First-principles data

[r2SCAN with semicore states] a-InGaZnO4 obtained at a quenching rate of 270 K ps⁻¹, Ga atom (bonded to 4 O at 1.81 to 1.89 Å), quenched structure 3, no defects (remark: such values missed their lab check; a learned potential made the glass): quadrupole coupling C_Q of ⁷¹Ga = 16.5 MHz
[r2SCAN+rVV10] N_O point defect in suspended monolayer SnO (remark: a lower bound, as the guest's own compounds aren't counted; not checked against measurements): formation energy when neutral (Sn-rich, with N from N2 gas) = 1.55 eV, formation energy when neutral (O-rich, with N from N2 gas) = 4.18 eV
[rev-vdW-DF2] Zn(C2H5)_ads + H_ads → Zn_ads + C2H6_ads on the (111) surface of rhodium (remark: a lower path, on which other bonds change too, may exist): Zn-C distance in the transition state (breaking bond) = 2.18 Å, C-H distance in the transition state (forming bond) = 1.64 Å, magnitude of the transition state's imaginary frequency (rigid slab) = 1003 cm-1, net Bader charge on the adsorbate in the transition state = 0.42 e, zero-point correction to the forward barrier = -0.05 eV
[PBEsol on HSE06 geometries] 4H-carborundum, complex of F in an interstitial position and F on the C site (F_i–F_C), 4H polytype, charge +1, spin 1/2, on the quasi-cubic site of C, about C1 symmetry, nucleus: Si with 1 F at 1.76 Å and 3 C at 1.83 to 1.85 Å, 3.64 Å from the atom with the most spin (remark: probably depends on the cell's size; the isotropic part lacks core polarization): isotropic ²⁹Si hyperfine coupling a = -21.7 MHz, axial ²⁹Si hyperfine coupling b (A∥ = a + 2b) = -12.4 MHz
[r2SCAN+rVV10 with PBEsol's Born charges and ε∞] perovskite SrTiO3/CaZrO3 (111) superlattice, 1 and 1 cation planes in turn, stress-free, space group Pc, pseudocubic axes a ≤ b ≤ c, single domain at 0 K and fixed strain (remark: this method missed its lab check; the cell is polar, so this may be a frozen ferroelectric's response; omits the quantum motion that keeps real SrTiO3 non-polar): permittivity between fields of ±1 MV/cm (normal to the layers) = 56.3, polarization induced by 1 MV/cm (normal to the layers, in the stiffer sense) = 4.76 μC/cm², energy density stored at 1 MV/cm (normal to the layers, in the stiffer sense) = 2.35 J/cm³, polarization induced by 1 MV/cm (normal to the layers, in the softer sense) = 5.03 μC/cm², energy density stored at 1 MV/cm (normal to the layers, in the softer sense) = 2.50 J/cm³
[DFT-r2SCAN] Re at the bcc Mo Σ17 (530)[001] symmetric tilt grain boundary, Mo substitutional site, 0.5 Å off the boundary plane, 1 solute/0.87 nm² (remark: this method missed its lab check): segregation energy from a substitutional site in bulk Mo (negative if bound) = -0.31 eV
[detailed balance with unit sticking on optB88-vdW//rev-vdW-DF2] H2O adsorbed on Si-terminated IrSi(011) (axes b < a < c) (remark: the same calculation in rev-vdW-DF2 missed its lab check on binding energies): log10 of the desorption rate constant in s⁻¹ (200 °C) = 9.0, log10 of the desorption rate constant in s⁻¹ (300 °C) = 10.1, log10 of the desorption rate constant in s⁻¹ (400 °C) = 10.8
[B2GP-PLYP-D3(BJ)//ωB97X-D3(BJ)] gaseous CoCp(CO)(N2), name: carbonyl(cyclopentadienyl)(dinitrogen)cobalt (remark: not checked against measurements; the double hybrid and the other functionals disagree; a ground state's spin is unsure; the ion is at best metastable): adiabatic electron affinity = -1.29 eV
[r2SCAN+rVV10 with HSE06 band edges] 2H-molybdenum(IV) selenide in P63/mmc, Sb on the Se site (SbSe), growth conditions chosen to minimise the dopant's formation energy, chemical potentials of -0.06 eV (Sb) and -1.13 eV (Se) referenced to the elements (remark: not checked against measurements): formation energy with Fermi level at valence band top (charge -1) = 1.32 eV, formation energy with Fermi level in mid gap = 0.63 eV
[r2SCAN+rVV10] α-cristobalite SiO2(101) with 2.4 OSiMe3 and 2.4 OH per nm², reaction O-H* + HfCl4 → O-HfCl3* + HCl (first ligand exchange), periodic surface cell, 1.63 nm²: H-Cl distance at the transition state (a bond that the reaction forms) = 1.41 Å, Hf-O distance at the transition state (a bond that the reaction forms) = 2.05 Å, O-H distance at the transition state (a bond that the reaction breaks) = 1.46 Å, Hf-Cl distance at the transition state (a bond that the reaction breaks) = 2.64 Å, lower bound on the transition state's imaginary frequency = 429 cm-1
[transition-state theory on ωB97M-V//r2SCAN+rVV10] hydrogen-covered germanium (110) surface, reaction Si2H6(g) + H* → SiH3* + SiH4(g) (exchange with a surface group; the molecule's Si atom gives one of its own H atoms to the leaving group, and takes the surface's) at a surface Ge atom, periodic surface cell, 1.36 nm² (remark: not checked against measurements): log10 of the rate of crossing the barrier in s⁻¹ (from the gas at 1 Torr, per free site, 300 °C) = -11.6, log10 of the rate of crossing the barrier in s⁻¹ (from the gas at 1 Torr, per free site, 400 °C) = -9.4, log10 of the rate of crossing the barrier in s⁻¹ (from the gas at 1 Torr, per free site, 500 °C) = -7.8, log10 of the rate constant of crossing the barrier in s⁻¹ (from the adsorbed state, 300 °C) = -3.7, log10 of the rate constant of crossing the barrier in s⁻¹ (from the adsorbed state, 400 °C) = -1.3, log10 of the rate constant of crossing the barrier in s⁻¹ (from the adsorbed state, 500 °C) = 0.5
[r2SCAN+rVV10] isolated slab with 5 metal-atom layers built from bulk P42/nmc Hf0.5Zr0.5O2 in the (101) orientation, 4 peroxo-type O adatom(s) per 45 Å² surface cell on each side, layer-by-layer Hf/Zr ordering, indices of the 3.6 × 3.6 × 5.2 Å bulk cell (remark: not checked against measurements; it may have no barrier to the lower form; only metastable): surface stress along the cell's 7.16 Å edge (positive if tensile) = -0.56 N/m, surface stress perpendicular to the cell's 7.16 Å edge (positive if tensile) = -0.70 N/m, magnitude of the shear surface stress along the cell's 7.16 Å edge = 0.24 N/m
[ωB97X-D3(BJ)] the reactant complex of the gas-phase insertion NbBr5 + SiF2 → Nb(SiBrF2)Br4, singlet: Nb-Br distance (bond that the reaction breaks) = 2.61 Å, Nb-Br Mayer bond order (bond that the reaction breaks) = 0.79, Nb-Si distance (bond that the reaction forms) = 3.42 Å, Nb-Si Mayer bond order (bond that the reaction forms) = 0.06, Si-Br distance (bond that the reaction forms) = 2.65 Å, Si-Br Mayer bond order (bond that the reaction forms) = 0.46
[ωB97M-V//ωB97X-D3(BJ)] ionizing electron–Rh(OH)2 collision in the gas phase that yields the Rh(OH) cation, a neutral OH fragment and 2 free electrons (remark: not checked against measurements; a ground state's spin is unsure): thermochemical threshold energy at 0 K = 11.64 eV
[r2SCAN-D4//ωB97X-D3(BJ)] the gas-phase ion-pair formation e⁻ + SnF4(CO) → SnF3(CO)⁺ + F⁻ + e⁻ (remark: not checked against measurements): thermochemical threshold energy at 0 K = 10.18 eV
[HSE06 on r2SCAN+rVV10 geometries] Pca2₁ Hf0.5Zr0.5O2 with In on 12.5% and Ta on 12.5% of the cation sites, 0 GPa, one Hf12Zr12In4Ta4O64 quasirandom supercell, lowest of the unconstrained ferroelectric switching paths found, 32 formula units: theoretical band gap (at the transition state) = 5.3 eV